Relaxed structures from a DFT study of interstitial O at the metastable form of the coincidence interface of Al-terminated θ-CuAl2(001) with N-terminated WC-type TaN(0001)

They can include metastable forms and reference structures, such as a clean host or a free molecule. Learned potentials proposed many of the starting structures, and made any amorphous part.

A slab (Al70Cu35N60OTa45), relaxed in r2SCAN with the first 48 atoms held:
211
Lattice="6.0007 6.0007 0 -12.0015 6.0007 0 0 0 35.68" pbc="T T F"
Ta 0.406 1.334 13.439
Ta 2.379 3.336 13.401
Ta -6.038 5.78 13.444
Ta -8.828 6.54 13.379
Ta -4.007 7.711 13.428
Ta -4.772 10.523 13.443
Ta -2.414 2.139 13.466
Ta -5.202 2.934 13.484
Ta -0.398 4.147 13.478
Ta -3.206 4.921 13.535
Ta 4.409 5.306 13.467
Ta 1.585 6.112 13.48
Ta -1.187 6.921 13.515
Ta -6.847 8.548 13.485
Ta -2.041 9.744 13.464
N 0.813 2.938 14.83
N -1.954 3.702 14.824
N -4.922 4.561 14.791
N -7.68 5.395 14.809
N 0.007 5.747 14.82
N -10.389 6.131 14.807
N -2.795 6.582 14.825
N -5.625 7.399 14.766
N 2.019 7.687 14.844
N -8.499 8.133 14.788
N -3.623 9.255 14.849
N -1.195 0.928 14.883
N 2.797 4.888 14.87
N -6.329 10.164 14.871
N -0.79 8.56 15.039
Al -6.528 4.344 15.823
Al -5.279 8.895 15.844
Al -0.747 2.615 15.869
Al 3.145 6.457 15.865
Al -8.827 6.557 15.943
Al -2.45 8.074 15.897
Al -5.905 11.74 15.856
Al 2.391 3.307 15.981
Cu -4.434 6.116 15.994
Al 0.831 8.003 16.276
Cu -2.296 4.646 16.617
Al 0.194 5.395 16.667
Al -6.345 6.666 17.546
Al -4.558 4.31 17.619
Cu -1.106 0.701 17.705
Cu -2.805 2.608 17.842
Cu -3.472 9.281 17.811
Cu -8.476 8.254 17.87
N -1.285 1.008 6.515
N 0.716 3.008 6.51
N -2.082 3.806 6.535
N -4.876 4.602 6.535
N 2.718 5.011 6.513
N -7.678 5.402 6.508
N -0.08 5.806 6.534
N -10.485 6.207 6.499
N -2.877 6.602 6.536
N -5.68 7.405 6.513
N 1.92 7.806 6.534
N -8.483 8.209 6.498
N -0.877 8.601 6.533
N -3.679 9.405 6.512
N -6.485 10.209 6.506
Ta 0.368 1.355 7.565
Ta -2.43 2.154 7.592
Ta -5.227 2.952 7.6
Ta 2.369 3.357 7.561
Ta -0.429 4.154 7.59
Ta -3.226 4.952 7.605
Ta 4.369 5.357 7.573
Ta -6.029 5.753 7.578
Ta 1.571 6.155 7.591
Ta -8.831 6.556 7.553
Ta -1.226 6.951 7.603
Ta -4.029 7.754 7.579
Ta -6.83 8.556 7.566
Ta -2.028 9.753 7.578
Ta -4.831 10.555 7.564
N -1.212 0.933 9.141
N 0.786 2.936 9.135
N 2.791 4.938 9.14
N -7.603 5.325 9.136
N -10.412 6.129 9.125
N -5.606 7.33 9.14
N -8.407 8.135 9.125
N -3.603 9.326 9.14
N -6.409 10.132 9.134
N -2.01 3.733 9.162
N -4.803 4.528 9.163
N -0.008 5.734 9.162
N -2.801 6.525 9.165
N 1.991 7.733 9.161
N -0.803 8.526 9.162
Ta 0.387 1.331 10.542
Ta 2.391 3.334 10.535
Ta -8.81 6.53 10.525
Ta -6.809 8.534 10.547
Ta -4.809 10.529 10.542
Ta -2.409 2.132 10.571
Ta -5.208 2.931 10.581
Ta -0.411 4.133 10.568
Ta -3.208 4.929 10.589
Ta 4.394 5.333 10.554
Ta -6.007 5.731 10.555
Ta 1.593 6.134 10.57
Ta -1.205 6.93 10.585
Ta -4.006 7.725 10.554
Ta -2.004 9.727 10.557
N -1.21 0.93 11.994
N 0.785 2.931 11.978
N -2.016 3.737 12.025
N -4.814 4.538 12.026
N 2.799 4.939 11.992
N -7.615 5.332 11.98
N -0.01 5.74 12.019
N -10.423 6.135 11.968
N -2.799 6.519 12.026
N -5.626 7.349 11.982
N 1.987 7.739 12.019
N -8.414 8.142 11.964
N -0.809 8.538 12.023
N -3.607 9.33 11.986
N -6.409 10.135 11.997
Cu 1.278 1.32 17.726
Cu 2.131 6.444 18.1
Cu -0.426 3.43 18.175
Cu -6.98 3.911 18.212
Cu -3.812 6.718 18.235
Cu -6.112 9.149 18.19
Al -8.837 5.573 18.501
Al 3.828 4.659 18.895
Al -2.363 4.777 19.223
Al -1.712 7.685 19.211
Al -5.549 11.484 19.335
Al 0.265 5.678 19.541
Al 1.676 2.995 19.604
Al -1.569 1.529 19.809
Al -4.389 2.569 19.754
Al -5.593 5.463 19.81
Al -7.34 7.474 19.898
Al -4.418 8.592 19.902
Cu -9.629 6.67 20.542
Cu 2.387 6.367 20.64
Cu -6.535 3.369 20.669
Cu -0.575 3.604 20.658
Cu -3.517 6.429 20.721
Cu -6.532 9.587 20.69
Al -7.651 5.45 21.747
Al 0.373 1.512 21.827
Al 4.416 5.511 21.811
Al -4.476 10.5 21.848
Al -1.518 5.562 21.926
Al -2.568 8.516 21.894
Al -2.668 2.541 21.993
Al -4.501 4.398 22.015
Al 1.447 4.472 21.999
Al -5.655 7.371 22.008
Al 0.406 7.412 21.981
Al -8.677 8.588 22.001
Cu -6.582 3.491 23.112
Cu -0.602 3.533 23.095
Cu -3.541 6.5 23.137
Cu -9.635 6.492 23.16
Cu 2.436 6.477 23.193
Cu -6.573 9.488 23.183
Al -5.841 11.689 23.882
Al -8.627 4.449 24.094
Al -7.547 7.396 24.18
Al -4.552 8.512 24.196
Al -1.615 1.65 24.251
Al -4.599 2.537 24.319
Al 1.34 2.46 24.318
Al 3.375 4.359 24.262
Al -2.613 4.511 24.294
Al -5.611 5.545 24.278
Al 0.417 5.458 24.267
Al -1.517 7.444 24.269
Cu -6.708 3.515 25.582
Cu -3.596 6.654 25.618
Cu -0.604 3.559 25.697
Al 2.542 6.432 25.844
Al -6.236 9.862 25.912
Al -10.155 5.857 25.959
Cu -0.659 0.333 26.095
Cu -2.913 2.891 26.155
Cu 1.751 4.025 26.242
Cu -5.908 7.415 26.324
Al -7.566 5.614 26.45
Al -8.547 8.304 26.445
Al -3.228 9.213 26.401
Al -4.811 4.753 26.725
Cu 0.189 5.783 26.692
Cu -1.5 7.511 26.76
Cu 0.945 8.098 26.926
Al -2.173 5.133 27.042
Al 0.789 1.926 27.263
Cu 3.857 4.816 27.351
Al -1.773 1.45 27.974
Al -3.815 7.138 28.184
O -3.656 8.956 28.173
Al -6.589 3.492 28.311
Al -4.751 10.397 28.436
Al -6.881 8.799 28.547
Al -0.235 4.025 28.588
Al 1.959 5.985 28.556
Al -9.106 6.574 28.565
Al -3.627 3.162 28.717
Al -6.309 6.155 28.741
Al 2.445 3.304 28.843
Al -0.552 6.823 28.966
Al -2.617 5.301 29.74

A slab (Al70Cu35N60Ta45), relaxed in r2SCAN with the first 48 atoms held:
210
Lattice="6.0007 6.0007 0 -12.0015 6.0007 0 0 0 35.68" pbc="T T F"
Ta 0.406 1.334 13.439
Ta 2.379 3.336 13.401
Ta -6.038 5.78 13.444
Ta -8.828 6.54 13.379
Ta -4.007 7.711 13.428
Ta -4.772 10.523 13.443
Ta -2.414 2.139 13.466
Ta -5.202 2.934 13.484
Ta -0.398 4.147 13.478
Ta -3.206 4.921 13.535
Ta 4.409 5.306 13.467
Ta 1.585 6.112 13.48
Ta -1.187 6.921 13.515
Ta -6.847 8.548 13.485
Ta -2.041 9.744 13.464
N 0.813 2.938 14.83
N -1.954 3.702 14.824
N -4.922 4.561 14.791
N -7.68 5.395 14.809
N 0.007 5.747 14.82
N -10.389 6.131 14.807
N -2.795 6.582 14.825
N -5.625 7.399 14.766
N 2.019 7.687 14.844
N -8.499 8.133 14.788
N -3.623 9.255 14.849
N -1.195 0.928 14.883
N 2.797 4.888 14.87
N -6.329 10.164 14.871
N -0.79 8.56 15.039
Al -6.528 4.344 15.823
Al -5.279 8.895 15.844
Al -0.747 2.615 15.869
Al 3.145 6.457 15.865
Al -8.827 6.557 15.943
Al -2.45 8.074 15.897
Al -5.905 11.74 15.856
Al 2.391 3.307 15.981
Cu -4.434 6.116 15.994
Al 0.831 8.003 16.276
Cu -2.296 4.646 16.617
Al 0.194 5.395 16.667
Al -6.345 6.666 17.546
Al -4.558 4.31 17.619
Cu -1.106 0.701 17.705
Cu -2.805 2.608 17.842
Cu -3.472 9.281 17.811
Cu -8.476 8.254 17.87
N -1.285 1.008 6.515
N 0.716 3.008 6.51
N -2.081 3.806 6.535
N -4.876 4.602 6.535
N 2.718 5.011 6.513
N -7.678 5.402 6.508
N -0.08 5.806 6.534
N -10.485 6.207 6.499
N -2.877 6.602 6.536
N -5.68 7.405 6.513
N 1.92 7.806 6.534
N -8.483 8.209 6.498
N -0.877 8.601 6.533
N -3.679 9.405 6.512
N -6.485 10.209 6.506
Ta 0.368 1.355 7.565
Ta -2.43 2.154 7.592
Ta -5.227 2.952 7.6
Ta 2.369 3.357 7.561
Ta -0.429 4.154 7.59
Ta -3.226 4.951 7.605
Ta 4.369 5.357 7.573
Ta -6.029 5.753 7.578
Ta 1.571 6.155 7.591
Ta -8.831 6.555 7.553
Ta -1.227 6.951 7.603
Ta -4.029 7.754 7.579
Ta -6.83 8.556 7.566
Ta -2.028 9.753 7.578
Ta -4.831 10.555 7.564
N -1.212 0.933 9.141
N 0.786 2.935 9.135
N 2.791 4.938 9.14
N -7.603 5.324 9.136
N -10.412 6.129 9.124
N -5.606 7.33 9.14
N -8.407 8.135 9.125
N -3.603 9.326 9.14
N -6.409 10.132 9.134
N -2.01 3.733 9.162
N -4.803 4.528 9.163
N -0.008 5.734 9.162
N -2.801 6.525 9.165
N 1.991 7.733 9.161
N -0.803 8.526 9.162
Ta 0.387 1.331 10.542
Ta 2.391 3.334 10.535
Ta -8.81 6.53 10.525
Ta -6.809 8.534 10.547
Ta -4.809 10.529 10.542
Ta -2.409 2.132 10.571
Ta -5.208 2.931 10.581
Ta -0.411 4.133 10.568
Ta -3.208 4.929 10.588
Ta 4.394 5.333 10.554
Ta -6.007 5.731 10.555
Ta 1.593 6.134 10.57
Ta -1.205 6.93 10.585
Ta -4.005 7.725 10.554
Ta -2.004 9.727 10.557
N -1.21 0.93 11.994
N 0.785 2.931 11.978
N -2.016 3.737 12.025
N -4.814 4.538 12.026
N 2.799 4.939 11.992
N -7.615 5.332 11.98
N -0.01 5.74 12.019
N -10.423 6.134 11.968
N -2.799 6.519 12.026
N -5.626 7.348 11.982
N 1.987 7.739 12.019
N -8.414 8.142 11.964
N -0.809 8.538 12.023
N -3.607 9.33 11.986
N -6.409 10.135 11.997
Cu 1.273 1.324 17.712
Cu 2.126 6.449 18.097
Cu -0.432 3.434 18.173
Cu -6.98 3.916 18.225
Cu -3.81 6.72 18.239
Cu -6.101 9.141 18.195
Al -8.846 5.576 18.497
Al 3.827 4.659 18.884
Al -2.367 4.781 19.232
Al -1.709 7.689 19.211
Al -5.557 11.502 19.348
Al 0.263 5.688 19.539
Al 1.679 3.006 19.583
Al -1.569 1.548 19.802
Al -4.395 2.599 19.766
Al -5.586 5.461 19.817
Al -7.333 7.467 19.896
Al -4.397 8.601 19.913
Cu -9.618 6.677 20.543
Cu 2.384 6.402 20.63
Cu -6.548 3.374 20.697
Cu -0.572 3.614 20.658
Cu -3.515 6.437 20.733
Cu -6.523 9.586 20.681
Al 0.38 1.537 21.794
Al -7.641 5.457 21.781
Al 4.408 5.52 21.761
Al -4.455 10.5 21.847
Al -1.51 5.574 21.933
Al -2.563 8.507 21.934
Al -2.662 2.56 22.006
Al -4.514 4.406 22.032
Al 1.446 4.504 21.973
Al -5.648 7.37 22.003
Al 0.404 7.421 21.995
Al -8.673 8.615 21.976
Cu -6.595 3.484 23.147
Cu -0.601 3.533 23.103
Cu -9.627 6.513 23.132
Cu -3.529 6.501 23.152
Cu 2.457 6.512 23.188
Cu -6.568 9.511 23.159
Al -5.87 11.75 23.807
Al -8.62 4.431 24.155
Al 3.349 4.404 24.228
Al 0.421 5.482 24.221
Al -7.553 7.437 24.187
Al -4.516 8.521 24.161
Al -1.619 1.692 24.337
Al 1.349 2.54 24.314
Al -4.617 2.566 24.324
Al -2.615 4.516 24.287
Al -5.629 5.561 24.297
Al -1.498 7.424 24.426
Cu -6.716 3.552 25.608
Cu -3.635 6.621 25.596
Cu -0.616 3.621 25.727
Al -9.983 6.141 25.698
Al -6.285 9.865 25.723
Al 2.502 6.514 25.832
Cu -0.449 0.314 26.089
Cu -2.99 2.961 26.164
Cu 1.747 4.176 26.276
Cu -5.853 7.499 26.36
Al -8.511 8.444 26.448
Al -7.547 5.685 26.465
Cu 0.077 5.97 26.578
Al -3.582 9.323 26.572
Al -4.848 4.767 26.8
Al -2.193 5.17 27.047
Cu -1.759 7.715 26.953
Cu 0.851 8.206 27.06
Al 0.874 2.016 27.267
Cu 3.969 4.918 27.365
Al -1.704 1.548 27.831
Al -5.203 11.136 28.051
Al -3.877 7.034 28.167
Al -6.813 3.598 28.315
Al -6.651 8.889 28.435
Al -0.145 4.143 28.49
Al 1.973 6.109 28.483
Al -9.045 6.73 28.564
Al -3.581 3.129 28.771
Al 2.54 3.43 28.846
Al -6.361 6.207 28.808
Al -0.566 6.873 28.969
Al -2.55 5.287 29.768

A slab (Al70Cu35N60OTa45), relaxed in r2SCAN with the first 48 atoms held:
211
Lattice="6.0007 6.0007 0 -12.0015 6.0007 0 0 0 35.68" pbc="T T F"
Ta 0.406 1.334 13.439
Ta 2.379 3.336 13.401
Ta -6.038 5.78 13.444
Ta -8.828 6.54 13.379
Ta -4.007 7.711 13.428
Ta -4.772 10.523 13.443
Ta -2.414 2.139 13.466
Ta -5.202 2.934 13.484
Ta -0.398 4.147 13.478
Ta -3.206 4.921 13.535
Ta 4.409 5.306 13.467
Ta 1.585 6.112 13.48
Ta -1.187 6.921 13.515
Ta -6.847 8.548 13.485
Ta -2.041 9.744 13.464
N 0.813 2.938 14.83
N -1.954 3.702 14.824
N -4.922 4.561 14.791
N -7.68 5.395 14.809
N 0.007 5.747 14.82
N -10.389 6.131 14.807
N -2.795 6.582 14.825
N -5.625 7.399 14.766
N 2.019 7.687 14.844
N -8.499 8.133 14.788
N -3.623 9.255 14.849
N -1.195 0.928 14.883
N 2.797 4.888 14.87
N -6.329 10.164 14.871
N -0.79 8.56 15.039
Al -6.528 4.344 15.823
Al -5.279 8.895 15.844
Al -0.747 2.615 15.869
Al 3.145 6.457 15.865
Al -8.827 6.557 15.943
Al -2.45 8.074 15.897
Al -5.905 11.74 15.856
Al 2.391 3.307 15.981
Cu -4.434 6.116 15.994
Al 0.831 8.003 16.276
Cu -2.296 4.646 16.617
Al 0.194 5.395 16.667
Al -6.345 6.666 17.546
Al -4.558 4.31 17.619
Cu -1.106 0.701 17.705
Cu -2.805 2.608 17.842
Cu -3.472 9.281 17.811
Cu -8.476 8.254 17.87
N -1.285 1.008 6.515
N 0.716 3.008 6.51
N -2.081 3.806 6.535
N -4.876 4.602 6.535
N 2.718 5.011 6.513
N -7.678 5.402 6.508
N -0.08 5.806 6.534
N -10.485 6.207 6.499
N -2.877 6.602 6.536
N -5.68 7.405 6.512
N 1.92 7.806 6.534
N -8.483 8.209 6.498
N -0.877 8.601 6.533
N -3.679 9.405 6.512
N -6.485 10.209 6.506
Ta 0.368 1.355 7.565
Ta -2.43 2.154 7.592
Ta -5.227 2.952 7.6
Ta 2.369 3.357 7.561
Ta -0.429 4.154 7.59
Ta -3.226 4.951 7.605
Ta 4.369 5.357 7.573
Ta -6.029 5.753 7.578
Ta 1.571 6.155 7.591
Ta -8.831 6.555 7.553
Ta -1.226 6.951 7.603
Ta -4.029 7.754 7.579
Ta -6.83 8.556 7.566
Ta -2.028 9.753 7.578
Ta -4.832 10.555 7.564
N -1.212 0.933 9.141
N 0.786 2.935 9.135
N 2.791 4.938 9.14
N -7.603 5.324 9.136
N -10.412 6.129 9.124
N -5.606 7.33 9.14
N -8.407 8.135 9.124
N -3.603 9.326 9.14
N -6.409 10.132 9.134
N -2.01 3.733 9.162
N -4.803 4.528 9.163
N -0.008 5.734 9.162
N -2.801 6.525 9.165
N 1.991 7.733 9.161
N -0.803 8.526 9.162
Ta 0.388 1.331 10.541
Ta 2.391 3.334 10.535
Ta -8.81 6.53 10.524
Ta -6.809 8.534 10.547
Ta -4.809 10.529 10.542
Ta -2.409 2.132 10.571
Ta -5.208 2.931 10.581
Ta -0.411 4.133 10.568
Ta -3.208 4.929 10.588
Ta 4.394 5.333 10.555
Ta -6.007 5.731 10.555
Ta 1.593 6.134 10.57
Ta -1.205 6.93 10.585
Ta -4.005 7.725 10.554
Ta -2.004 9.727 10.557
N -1.21 0.93 11.994
N 0.785 2.931 11.978
N -2.016 3.737 12.025
N -4.814 4.538 12.026
N 2.799 4.939 11.992
N -7.615 5.333 11.98
N -0.01 5.74 12.019
N -10.423 6.135 11.968
N -2.799 6.518 12.026
N -5.626 7.348 11.982
N 1.987 7.739 12.019
N -8.414 8.142 11.964
N -0.809 8.538 12.023
N -3.607 9.33 11.986
N -6.409 10.135 11.997
Cu 1.283 1.337 17.719
Cu 2.127 6.45 18.108
Cu -0.436 3.436 18.164
Cu -6.974 3.882 18.208
Cu -3.819 6.72 18.246
Cu -6.099 9.138 18.194
Al -8.816 5.567 18.482
Al 3.837 4.668 18.904
Al -1.73 7.675 19.226
Al -2.394 4.779 19.251
Al -5.53 11.476 19.29
Al 0.252 5.685 19.545
Al 1.682 3.019 19.61
Al -4.426 2.554 19.746
Al -1.585 1.506 19.817
Al -5.601 5.461 19.808
Al -7.323 7.483 19.895
Al -4.41 8.601 19.922
Cu -9.627 6.683 20.486
Cu -0.597 3.611 20.625
Cu -6.568 3.361 20.679
Cu 2.372 6.371 20.67
Cu -6.526 9.609 20.677
Cu -3.555 6.448 20.771
Al -7.638 5.465 21.739
Al 0.37 1.496 21.791
Al 4.402 5.518 21.88
Al -1.561 5.573 21.944
Al -4.493 10.514 21.876
Al -2.712 2.52 21.987
Al -4.531 4.397 22.004
Al 1.408 4.481 22.017
Al 0.372 7.417 22.022
Al -2.593 8.509 21.963
Al -8.686 8.62 21.983
Al -5.679 7.402 22.063
Cu -0.645 3.522 23.032
Cu -6.609 3.489 23.13
Cu -9.591 6.519 23.074
Cu -6.609 9.505 23.138
Cu 2.372 6.436 23.24
Cu -3.614 6.515 23.21
Al -5.741 11.662 23.952
Al -8.616 4.505 24.094
Al -1.629 1.576 24.205
Al 1.343 2.501 24.174
Al -2.678 4.424 24.227
Al -5.671 5.509 24.22
Al 0.209 5.544 24.296
Al -7.578 7.47 24.268
Al -4.625 8.642 24.328
Al -4.669 2.546 24.375
Al 3.391 4.292 24.365
Al -1.667 7.549 24.404
Cu -0.562 3.49 25.556
Cu -6.672 3.626 25.657
Cu -3.801 6.61 25.672
Al 2.378 6.439 25.76
Cu 0.046 1.083 25.941
Al -9.605 6.394 25.88
Cu -2.841 2.757 26.191
Al -6.375 10.695 26.364
Al -3.147 9.649 26.515
Al -1.982 5.219 26.748
Al -6.428 6.152 26.68
Cu -5.361 8.468 26.768
Cu 3.195 4.547 26.943
Cu 0.482 5.272 26.872
Cu -1.683 7.654 26.918
Al -7.91 8.342 26.908
Al -4.527 4.396 26.976
Cu 0.799 7.944 27.003
Al 1.483 2.904 27.064
Cu 4.154 6.747 27.654
Al -0.943 3.092 28.142
Al -3.795 7.061 28.155
Al -6.89 3.53 28.277
Al 0.571 0.572 28.35
Al -8.61 5.783 28.364
O 0.673 2.391 28.65
Al 1.999 5.926 28.661
Al -3.439 2.491 28.757
Al -4.658 9.966 28.761
Al -0.663 6.421 28.868
Al -7.319 10.495 28.946
Al -6.423 7.82 29.129
Al -2.776 4.91 29.512
Al -5.468 5.35 29.499

A slab (Al70Cu35N60Ta45), relaxed in r2SCAN with the first 48 atoms held:
210
Lattice="6.0007 6.0007 0 -12.0015 6.0007 0 0 0 35.68" pbc="T T F"
Ta 0.406 1.334 13.439
Ta 2.379 3.336 13.401
Ta -6.038 5.78 13.444
Ta -8.828 6.54 13.379
Ta -4.007 7.711 13.428
Ta -4.772 10.523 13.443
Ta -2.414 2.139 13.466
Ta -5.202 2.934 13.484
Ta -0.398 4.147 13.478
Ta -3.206 4.921 13.535
Ta 4.409 5.306 13.467
Ta 1.585 6.112 13.48
Ta -1.187 6.921 13.515
Ta -6.847 8.548 13.485
Ta -2.041 9.744 13.464
N 0.813 2.938 14.83
N -1.954 3.702 14.824
N -4.922 4.561 14.791
N -7.68 5.395 14.809
N 0.007 5.747 14.82
N -10.389 6.131 14.807
N -2.795 6.582 14.825
N -5.625 7.399 14.766
N 2.019 7.687 14.844
N -8.499 8.133 14.788
N -3.623 9.255 14.849
N -1.195 0.928 14.883
N 2.797 4.888 14.87
N -6.329 10.164 14.871
N -0.79 8.56 15.039
Al -6.528 4.344 15.823
Al -5.279 8.895 15.844
Al -0.747 2.615 15.869
Al 3.145 6.457 15.865
Al -8.827 6.557 15.943
Al -2.45 8.074 15.897
Al -5.905 11.74 15.856
Al 2.391 3.307 15.981
Cu -4.434 6.116 15.994
Al 0.831 8.003 16.276
Cu -2.296 4.646 16.617
Al 0.194 5.395 16.667
Al -6.345 6.666 17.546
Al -4.558 4.31 17.619
Cu -1.106 0.701 17.705
Cu -2.805 2.608 17.842
Cu -3.472 9.281 17.811
Cu -8.476 8.254 17.87
N -1.286 1.008 6.515
N 0.716 3.008 6.51
N -2.082 3.806 6.535
N -4.876 4.603 6.535
N 2.718 5.011 6.513
N -7.678 5.402 6.508
N -0.08 5.806 6.534
N -10.485 6.207 6.499
N -2.877 6.602 6.536
N -5.68 7.405 6.512
N 1.92 7.806 6.534
N -8.483 8.209 6.498
N -0.877 8.601 6.533
N -3.679 9.405 6.512
N -6.485 10.209 6.506
Ta 0.368 1.355 7.565
Ta -2.43 2.154 7.592
Ta -5.227 2.952 7.6
Ta 2.369 3.357 7.561
Ta -0.429 4.154 7.589
Ta -3.226 4.952 7.605
Ta 4.369 5.357 7.573
Ta -6.029 5.753 7.578
Ta 1.571 6.155 7.591
Ta -8.831 6.555 7.553
Ta -1.226 6.951 7.603
Ta -4.029 7.754 7.578
Ta -6.83 8.556 7.566
Ta -2.028 9.753 7.578
Ta -4.832 10.555 7.564
N -1.212 0.933 9.141
N 0.786 2.935 9.135
N 2.791 4.938 9.14
N -7.603 5.324 9.136
N -10.412 6.129 9.124
N -5.606 7.33 9.14
N -8.407 8.135 9.124
N -3.603 9.326 9.14
N -6.409 10.132 9.134
N -2.01 3.733 9.162
N -4.803 4.528 9.163
N -0.008 5.734 9.161
N -2.801 6.525 9.165
N 1.991 7.733 9.161
N -0.803 8.526 9.162
Ta 0.388 1.331 10.541
Ta 2.391 3.334 10.535
Ta -8.81 6.53 10.524
Ta -6.809 8.534 10.547
Ta -4.809 10.529 10.542
Ta -2.409 2.132 10.571
Ta -5.208 2.931 10.581
Ta -0.411 4.133 10.568
Ta -3.208 4.929 10.588
Ta 4.394 5.333 10.555
Ta -6.007 5.731 10.555
Ta 1.593 6.134 10.57
Ta -1.205 6.93 10.585
Ta -4.005 7.725 10.554
Ta -2.004 9.727 10.557
N -1.21 0.93 11.994
N 0.785 2.931 11.978
N -2.016 3.737 12.025
N -4.814 4.538 12.026
N 2.799 4.939 11.992
N -7.615 5.332 11.98
N -0.01 5.74 12.019
N -10.423 6.135 11.968
N -2.799 6.518 12.026
N -5.626 7.349 11.982
N 1.987 7.739 12.019
N -8.414 8.142 11.964
N -0.809 8.538 12.023
N -3.607 9.33 11.986
N -6.409 10.135 11.997
Cu 1.285 1.335 17.718
Cu 2.133 6.446 18.112
Cu -0.429 3.434 18.162
Cu -6.975 3.884 18.203
Cu -3.816 6.721 18.241
Cu -6.101 9.144 18.194
Al -8.817 5.566 18.484
Al 3.836 4.667 18.905
Al -2.386 4.78 19.243
Al -1.723 7.677 19.219
Al -5.534 11.484 19.304
Al 1.68 3.015 19.614
Al 0.257 5.685 19.552
Al -4.417 2.542 19.749
Al -1.591 1.499 19.821
Al -5.6 5.462 19.801
Al -7.322 7.485 19.893
Al -4.411 8.605 19.917
Cu -9.623 6.682 20.49
Cu -0.599 3.606 20.622
Cu -6.557 3.358 20.671
Cu 2.375 6.361 20.687
Cu -6.529 9.61 20.678
Cu -3.547 6.445 20.751
Al -7.633 5.46 21.728
Al 0.367 1.485 21.787
Al 4.399 5.51 21.899
Al -1.555 5.568 21.938
Al -2.584 8.506 21.949
Al -4.497 10.513 21.875
Al -2.717 2.497 22
Al -4.516 4.389 21.992
Al 1.401 4.481 22.026
Al 0.384 7.412 22.032
Al -8.688 8.625 21.98
Al -5.673 7.396 22.054
Cu -0.652 3.518 23.025
Cu -6.593 3.486 23.12
Cu -9.586 6.514 23.073
Cu -6.605 9.502 23.135
Cu -3.599 6.506 23.18
Cu 2.376 6.412 23.281
Al -5.738 11.648 23.976
Al 1.352 2.504 24.142
Al -8.614 4.483 24.062
Al -1.62 1.563 24.208
Al -2.681 4.425 24.239
Al -5.637 5.498 24.216
Al -7.55 7.462 24.245
Al 0.23 5.54 24.343
Al -4.61 8.621 24.308
Al -4.663 2.518 24.405
Al 3.425 4.274 24.436
Al -1.641 7.534 24.375
Cu -0.554 3.498 25.513
Cu -6.675 3.641 25.64
Cu -3.754 6.599 25.647
Al -9.576 6.385 25.823
Al 2.413 6.415 25.825
Cu 0.036 1.081 25.967
Cu -2.79 2.729 26.225
Al -6.296 10.685 26.43
Al -3.162 9.678 26.483
Al -1.914 5.241 26.739
Al -6.467 6.125 26.665
Cu -5.336 8.419 26.736
Al 1.546 2.829 26.942
Al -4.498 4.412 26.893
Cu -1.686 7.696 26.876
Al -7.861 8.365 26.868
Cu 0.56 5.142 26.999
Cu 0.807 7.957 27
Cu 3.225 4.556 27.066
Cu 4.233 6.739 27.802
Al -0.832 3.049 28.071
Al -3.764 7.063 28.139
Al -6.907 3.568 28.246
Al -8.649 5.854 28.37
Al -11.327 6.571 28.373
Al -3.4 2.594 28.743
Al 2.021 6.051 28.714
Al -0.649 6.517 28.843
Al -4.573 9.88 28.765
Al -7.208 10.44 28.991
Al -6.405 7.764 29.095
Al -2.692 4.969 29.517
Al -5.387 5.308 29.457
